Computed values

crystal, space group, system, functional, remark, result
single Y atom adsorbed on a suspended 2H-WS2 monolayer, -, -, dielectric-dependent range-separated hybrid r2SCAN, the same atoms are lower as another defect; such values missed their lab check, ε(+1/0) − E_v 1.85 eV; E_c − ε(+1/0) 1.07 eV; absolute (+1/0) transition level (vacuum level = 0) -4.58 eV; ε(0/-1) − E_v 2.97 eV; E_c − ε(0/-1) -0.04 eV; absolute (0/-1) transition level (vacuum level = 0) -3.46 eV
α-cristobalite SiO2(101) with 4.9 single silanols per nm², -, "reaction O-WF5* + Si2H6 → O-WHF4* + SiH2(SiH3)F (ligand swap with a co-reactant; following O-H* + WF6 → O-WF5* + HF; the grafted W is bonded to one O of the surface), 1.63 nm² cell", rev-vdW-DF2//r2SCAN+rVV10, not checked against measurements, "forward reaction barrier from the adsorbed state 1.03 eV; apparent barrier referenced to separated reactants 0.71 eV; reverse barrier height with respect to the products in their adsorbed state 0.52 eV; overall activation energy, largest rise from any state to a later one, with desorption included 1.03 eV"
monoclinic HfO2, P21/c, "W on Hf's site, charge 0, spin 1, about C1 symmetry, nucleus: Hf with 7 O at 2.04 to 2.25 Å, 3.41 Å from the atom with the most spin, mean of 2 alike", HSE, -, Voronoi spin population of the atom 0.005 electrons; N_d↑ − N_d↓ in the atom's PAW sphere 0.004 electrons
the reaction CH3C(C)CHC(CH3)CH2O* → CH3C(C)CHC(CH3)CHO* + H* on Ru(0001), -, -, harmonic transition-state theory on optB88-vdW//rev-vdW-DF2, the same calculation in rev-vdW-DF2 missed its lab check on barriers, log10 k_f(200 °C) in s⁻¹ 7.1; log10 k_f(300 °C) in s⁻¹ 8.2; log10 k_f(400 °C) in s⁻¹ 9.0; log10 of the backward rate constant in site⁻¹ s⁻¹ at 300 °C and unit coverages 4.3
NF3 adsorbed on the (0001) face of β-Si3N4 carrying 6.0 × 10¹⁴ cm⁻² OH and 6.0 × 10¹⁴ cm⁻² NH, -, "coverage 0.67 per nm², intact", HSE06-D3//r2SCAN+rVV10, "not checked against measurements; the surface is metastable, as it has a lower form", adsorbate binding energy E_b (more negative = stronger binding) -0.17 eV
AlMe2(OiPr) adsorbed on bare Co(0001), -, "coverage 0.68 per nm², reacted: split into AlC4H10O (on Co) and CH3 (on Co), 1 Al-C bond opened", r2SCAN+rVV10, "this method missed its lab check; counts from the monomer, though the vapour can be largely dimers; other products may be lower", "adsorption energy with surface reaction, referenced to the gas-phase molecule (exothermic negative) -2.37 eV"
"Lu/Nb co-substituted Pca2₁ ZrO2 (Lu on 6.25% of cation sites, Nb on 6.25% of cation sites)", -, "stress-free, one quasi-random Zr28Lu2Nb2O64 cell, lowest unconstrained path found for polarization reversal in 32 formula units", r2SCAN+rVV10, -, transition-state cell volume normalised by the number of cation sites 34.03 Å³; calculated band gap E_g (at the transition state) 3.74 eV
short-circuited Ta(111)/wurtzite Al0.67Sc0.33N(0001)/Ta(111) capacitor, -, "8 cation planes thick, ordered alloy with zigzag chains of the rarer cation, bcc Ta strained to fit the film, single domain", PBEsol on r2SCAN+rVV10 geometries, the same calculation in HSE06 missed its lab check; the electrode is strained by up to 5.3%; an electrode reconstructed; an interface reacted, E_C − E_F at the interface that the polarisation points away from 0.83 eV; φ_Bn at the interface where P points from the film into the electrode 0.39 eV; hole barrier height for polarization directed away from the interface 1.82 eV; E_F − E_V at the interface that the polarisation points towards 2.26 eV
Mo(110) slab with a p(2×1) array of O adatoms in threefold-coordinated hollows (½ monolayer), -, "O atom (bonded to C, and to 2 Mo of the surface) of intact adsorbed butanal, coverage 0.89 per nm²", r2SCAN+rVV10, -, d(O–C) 1.40 Å; minimum O–Mo bond distance to the substrate 2.06 Å; longest O–Mo bond length to the surface 2.21 Å; perpendicular height above the outermost heavy atom of the adsorbate-free substrate 0.6 Å
InGaZnO4 in the amorphous state, -, "In atom (bonded to 4 O and 1 H; to 5 O without the defect; 2.00 Å from the defect) at interstitial H (charge -1; as H on metal; nearest metals Ga at 1.8 Å, In at 2.0 Å, Zn at 2.3 Å, Ga at 2.9 Å and In at 3.2 Å)", HSE06 on r2SCAN geometries, "such values missed their lab check, which had only other elements; a learned potential made the glass; usually not the lowest form at this charge; includes a lasting rearrangement of the glass", QCC C_Q for In-115 300 MHz
CsCl-type RuAl(110) / about 10 Å of melt-quenched TiN / CsCl-type RuAl(110) junction, -, "the lowest in energy of 3 small samples, listed from the bottom up, close-packed rows parallel", r²SCAN, this method missed its lab check; a learned potential made the glass, rigid work of separation at the weakest rigid cut 4.20 J/m2; relaxed W_sep at the weakest rigid cut 2.68 J/m2; rigid work of separation (between the lower RuAl and the TiN) 4.24 J/m²; rigid work of separation (between the TiN and the upper RuAl) 4.20 J/m²
diamond cubic Si, -, "substitutional Pt impurity (Pt(Si)), net spin 0 μB at charge 0 and 1 μB at charge -1", HSE, "the spin is unsure; the carrier changes its orbital on the way; such barriers missed their lab check, and real ones can be far lower", Marcus barrier for electron capture in charge state 0 0.02 eV
alpha-BeO, -, "substitutional Cr impurity at the Be site (Cr(Be)), charge -1, 5 unpaired electrons, no free-carrier scattering, 1e20 defects/cm³, averaged over directions", PBEsol (partly with r2SCAN force constants) + T-matrix and Boltzmann transport, the same calculation in r2SCAN missed its lab check on dopants that give free carriers; the defect's scattering is probably a little low; leaves out scattering by the defect's spin or reorientation, phonon thermal conductivity at 300 K with mean free paths limited to 20 nm by boundary scattering 41.8 W/m-K; phonon thermal conductivity at 300 K with mean free paths limited to 100 nm by boundary scattering 84.4 W/m-K; phonon thermal conductivity at 300 K with mean free paths limited to 1000 nm by boundary scattering 124 W/m-K
NiAl, Pm-3m, "Ni interstitial (Ni(i)), Ni-Ni dumbbell on Ni's site, oriented about ⟨101⟩", PBEsol + dilute-defect thermodynamics, not checked against measurements, "effective defect formation energy E_f,eff from the local Arrhenius slope of concentration at 300 °C, stoichiometric compound 3.88 eV; effective formation energy at 300 °C with 0.2 at.% excess Al 4.55 eV; effective formation energy at 300 °C with 0.2 at.% excess Ni 3.54 eV"
amorphous Ga-Zn oxide (Ga:Zn = 5:1), -, "H atom (neighbours Ga at 1.55 Å (which has 3 O); nearest O at 2.71 and 2.76 Å) at an O vacancy holding one H (charge 0; as H on metal; the missing O was bonded to 3 Ga; nearest metals Ga at 1.9 Å, Ga at 1.9 Å, Ga at 2.0 Å, Ga at 3.6 Å and Zn at 3.7 Å)", r²SCAN, a learned potential made the glass; this form is never the stable one in HSE06, integrated s spin density within the atom's PAW sphere 0.026 electrons
gas-phase dissociative electron attachment e⁻ + nHexNH2 → CH3CH2CH2CH2CH2CH2⁻ + NH2, -, parent molecule: hexylamine, B2GP-PLYP-D3(BJ)//ωB97X-D3(BJ), not checked against measurements, 0 K thermochemical limit for the reaction 3.57 eV
adsorbed CH3N(CH)NH2 on Ni(111), -, -, r2SCAN+rVV10//rev-vdW-DF2, the same calculation in rev-vdW-DF2 missed its lab check, "formation energy relative to CH4(g), NH3(g) and H2(g) 3.21 eV"
fcc-Cu(111)/melt-quenched-Ti2ON/fcc-Cu(111) stack with a barrier of about 10 Å, -, "the lowest in energy of 3 small samples, listed from the bottom up, close-packed rows parallel, the two leads aligned", LDA + Landauer transport, the same calculation in r2SCAN missed its lab check on sharp joins of pure metals; a learned potential made the glass; its magnetic state is unsure, "resistance-area product 3.38 fΩ m²; ⟨R⟩, average electron reflection probability 79.0 %; area-normalized Landauer conductance 0.2336 ×10¹⁵ S/m²"
ZrO2 in the amorphous state, -, "one Ne atom, at one cell's lowest site, centred 2.32 Å from the nearest atom of the undisturbed glass, closest contact Ne to O 2.48 Å", r2SCAN on r2SCAN+rVV10 geometries, not checked against measurements; a learned potential made the glass, "dissolution energy (referenced to the free gas, negative if favorable) 0.38 eV"
bixbyite In2O3, Ia-3, "substitutional Ru impurity at the In site (Ru(In)), in its lowest form at each charge", HSE, the supercell may bias an open shell's anisotropy; not checked against measurements, "formation energy change ΔE_form of the defect in charge state 0 for a -1.5% hydrostatic change in cell volume -91 meV; formation energy change ΔE_form of the defect in charge state 0 for a +1.5% hydrostatic change in cell volume 88 meV; formation energy relative to the unstrained crystal at -2% biaxial strain in the (001) plane, most stable orientation, defect charge 0 -145 meV; formation energy relative to the unstrained crystal at +2% biaxial strain in the (001) plane, most stable orientation, defect charge 0 110 meV; E_form(ε = -1%) − E_form(ε = 0), uniaxial σ ∥ [110], q = 0, lowest-energy orientation -25 meV; E_form(ε = +1%) − E_form(ε = 0), uniaxial σ ∥ [110], q = 0, lowest-energy orientation 16 meV"
V_O in amorphous In-Ga-Zn-O (In:Ga:Zn = 3:2:1 at. ratio), -, "Fermi level at the conduction band minimum, against ½O2", r²SCAN, a learned potential made the glass; not checked against measurements, "standard deviation over samples of the lowest formation energy plus long-range migration barrier, charge +2 0.23 eV"
rutile GeO2, P42/mnm, "vacancy of O next to a vacancy of O, in its lowest form at each charge", r²SCAN, not checked against measurements, "minimum eigenvalue of the elastic dipole tensor P(q = +2), electron chemical potential at the VBM (positive for a defect that expands the host) -7.8 eV; intermediate principal value of the elastic dipole tensor (positive = expansive) for charge state +2, Fermi level at the VBM 2.4 eV; highest principal component of the elastic dipole tensor, P_max (charge state +2, Fermi level at the valence band maximum, positive for expansion of the host) 13.6 eV"
Ge, Fd-3m, "Co substituting for Ge at the 30° Shockley partial, Burgers vector 1/6⟨112⟩, line along ⟨110⟩, glide plane (111), core structure: glide set, with its core atoms paired along the line, one defect per 16.1 Å of line", r²SCAN, this method missed its lab check in Si, "defect–dislocation interaction energy at E_F = E_g/2 above the VBM, attraction counted as positive, charge -1 at the core and -2 in bulk 0.66 eV; E_b to the dislocation (q = -1, E_b > 0 attractive) 0.60 eV"
bare Cu(111), -, "bis(ethylcyclopentadienyl)ruthenium adsorbed on a full inhibitor layer of acetylacetone (enol) (bound by Hacac → C5H7O2* + ½ H2; 2.7 per nm²), 1.48 nm² cell", transition-state theory on optB88-vdW//r2SCAN+rVV10, not checked against measurements; with estimated vibrations, Arrhenius parameter E_a of molecular desorption at 250 °C 0.78 eV; log10(k_des/s⁻¹) for molecular desorption at 150 °C 8.9; log10(k_des/s⁻¹) for molecular desorption at 250 °C 10.7; log10(k_des/s⁻¹) for molecular desorption at 350 °C 11.9